Computed values

Calculations on ordered Zr₀.₂₅Ti₁.₇₅N in Amm2 (+2.4% uniaxial strain along [100], other dimensions held) with PET-OMat-S (machine-learned potential) yield a strain energy of 8.412 meV per atom and a uniaxial tensile stress (negative in compression) of 8.481 GPa.

With MACE-MPA-0 (machine-learned potential), we obtain for SrAg2GeS2Se2 in P1 (-2% biaxial strain in the (010) plane) a strain energy of 3.289 meV per atom and an average of the two in-plane principal stresses (tension taken as positive) of -1.056 GPa.

Calculations on Co₉ZnGa₂ in P4/mmm (-3% biaxial strain in the (001) plane) with PBEsol (remark: doubtful) yield a strain energy of 10.11 meV per atom.

With PBEsol, we obtain for Cd₃MgS₂Se₂ in Cmmm (+1% uniaxial strain along [010], other dimensions held) a strain energy of 0.665 meV per atom and a uniaxial tensile stress (negative in compression) of 1.257 GPa.

Calculations on Cd₄Mg₃ZnS₂Te₆ in Cm (+3% shear strain between [010] and [100]) with PET-OMAD-S (machine-learned potential) yield a strain energy of 1.045 meV per atom and a σ_shear of 0.355 GPa.

With PET-OMAD-S+D3(BJ) (machine-learned potential), we obtain for Cs2NaLi2Br5 in P1 (-3% uniaxial strain along [100]) a strain energy of 1.392 meV per atom and a uniaxial tensile stress (negative in compression) of -0.524 GPa.

Calculations on K₂Li₄SbAs in Pmm2 (+1.5% biaxial strain in the (001) plane) with MACE-MPA-0 (machine-learned potential) yield a strain energy of 1.882 meV per atom and an average of the two in-plane principal stresses (tension taken as positive) of 0.771 GPa.

Calculations on Al₄ZrTi₂O₁₂ in R-3 (+3% uniaxial strain along [11-20]) with rigid-ion Morse (force field) yield a strain energy of 8.016 meV per atom and a uniaxial tensile stress (negative in compression) of 8.706 GPa.

Calculations on Na₂Al₂As₃ in P2₁/c (+1.2% biaxial strain in the (010) plane) with r2SCAN yield a strain energy of 1.618 meV per atom and an average of the two in-plane principal stresses (tension taken as positive) of 0.927 GPa.

Calculations on MoSe₂ (molybdenum diselenide) in C2/m (+1.5% biaxial strain in the (100) plane) with r2SCAN+rVV10 yield a strain energy of 5.448 meV per atom and an average of the two in-plane principal stresses (tension taken as positive) of 2.697 GPa.

With CHGNet 0.3.0 (machine-learned potential), we obtain for L12 TiCo3 in Pm-3m (+1.6% uniaxial strain along [111]) a strain energy of 1.311 meV per atom and a uniaxial tensile stress (negative in compression) of 2.359 GPa.

With r2SCAN+D3(BJ), we obtain for Sn (tin) in Cmcm (+3% biaxial strain in the (001) plane) a strain energy of 17.63 meV per atom and an average of the two in-plane principal stresses (tension taken as positive) of 2.363 GPa.

With r2SCAN, we obtain for ordered In₀.₈Al₀.₂As in Cm (+1.5% biaxial strain in the (100) plane, other dimensions held) a strain energy of 5.347 meV per atom and an average of the two in-plane principal stresses (tension taken as positive) of 2.054 GPa.

With r2SCAN, we obtain for Ga₂ScAl₃N₄P₂ in Cm (-1% biaxial strain in the (001) plane) a strain energy of 2.199 meV per atom and an average of the two in-plane principal stresses (tension taken as positive) of -2.390 GPa.

With r2SCAN+SOC, we obtain for Li6TaBiO8 in Fmm2 (-1% uniaxial strain along [010]) a strain energy of 0.435 meV per atom and a uniaxial tensile stress (negative in compression) of -1.465 GPa.

With SevenNet-0 (machine-learned potential), we obtain for Y2TaCo2 in Immm (+1.5% biaxial strain in the (001) plane) a strain energy of 2.617 meV per atom and an average of the two in-plane principal stresses (tension taken as positive) of 1.064 GPa.

With SevenNet-0 (machine-learned potential), we obtain for Hf₂GeSiO₈ in I-4 (+1.5% biaxial strain in the (001) plane) a strain energy of 6.325 meV per atom and an average of the two in-plane principal stresses (tension taken as positive) of 6.498 GPa.

Calculations on PtO₂ (platinum(IV) oxide) in Pa-3 (+1.2% biaxial strain in the (111) plane) with MACE-MPA-0 (machine-learned potential) yield a strain energy of 3.489 meV per atom and an average of the two in-plane principal stresses (tension taken as positive) of 4.393 GPa.

Calculations on Fe₇Pd₉ in I4/mmm (+1% biaxial strain in the (110) plane, other dimensions held) with MEAM (force field) (remark: not the ground state; doubtful: it relaxed to a cell whose proportions differ from the given one's by over 8%) yield a strain energy of 3.009 meV per atom and an average of the two in-plane principal stresses (tension taken as positive) of 3.397 GPa.

Calculations on NiPtAl2 in P4/mmm (+3% shear strain between [100] and [001]) with PET-OMat-S (machine-learned potential) yield a strain energy of 3.543 meV per atom and a σ_shear of 2.782 GPa.

Calculations on ordered CdSe₀.₅Te₀.₅ in P3m1 (+4.5% shear strain between [0001] and [11-20]) with MACE-MPA-0+D3(BJ) (machine-learned potential) yield a strain energy of 1.970 meV per atom and a σ_shear of 0.432 GPa.

Calculations on Ne (neon) in Im-3m (+2% biaxial strain in the (001) plane) with LDA yield a strain energy of 0.031 meV per atom and an average of the two in-plane principal stresses (tension taken as positive) of -0.081 GPa.

With r2SCAN, we obtain for cubic titanium(IV) sulfide in Fd-3m (-2.4% uniaxial strain along [001]) a strain energy of 2.420 meV per atom and a uniaxial tensile stress (negative in compression) of -1.482 GPa.

Calculations on Nb₃B₂ in P4/mbm (+3% uniaxial strain along [110]) with PET-MAD-S 1.6 (machine-learned potential) yield a strain energy of 11.32 meV per atom and a uniaxial tensile stress (negative in compression) of 9.371 GPa.

With PBEsol, we obtain for Sr4CuAg3Zn2 in Cm (-1% biaxial strain in the (001) plane) a strain energy of 1.214 meV per atom and an average of the two in-plane principal stresses (tension taken as positive) of -0.746 GPa.

With PET-OMAD-S (machine-learned potential), we obtain for CaIn₂SiO₆ in Cc (-1.2% biaxial strain in the (001) plane) a strain energy of 2.026 meV per atom and an average of the two in-plane principal stresses (tension taken as positive) of -2.128 GPa.

With PET-OMat-S (machine-learned potential), we obtain for Ba₂MgBi₂ in Cmc2₁ (-2.4% uniaxial strain along [010], other dimensions held) a strain energy of 3.127 meV per atom and a uniaxial tensile stress (negative in compression) of -1.030 GPa.

With PET-OMAD-S (machine-learned potential), we obtain for Ca2CrP3 in P-1 (-3% biaxial strain in the (001) plane, other dimensions held) a strain energy of 12.55 meV per atom and an average of the two in-plane principal stresses (tension taken as positive) of -3.930 GPa.

Calculations on In₆AlP₅Sb₂ in R3m (+2.4% biaxial strain in the (0001) plane) with MACE-MPA-0+D3(BJ) (machine-learned potential) yield a strain energy of 10.57 meV per atom and an average of the two in-plane principal stresses (tension taken as positive) of 2.544 GPa.

With SevenNet-0 (machine-learned potential), we obtain for Ca6In2O in Fm-3m (-1% biaxial strain in the (110) plane) a strain energy of 1.077 meV per atom and an average of the two in-plane principal stresses (tension taken as positive) of -0.617 GPa.

Calculations on Ca6SnSiO2 in P4/mmm (+2.4% biaxial strain in the (110) plane) with PBEsol+D3 yield a strain energy of 10.64 meV per atom and an average of the two in-plane principal stresses (tension taken as positive) of 3.286 GPa.

With r2SCAN, we obtain for Ta₃Nb₂VAs₃P₃ in C2 (+1.5% uniaxial strain along [001]) a strain energy of 3.592 meV per atom and a uniaxial tensile stress (negative in compression) of 4.696 GPa.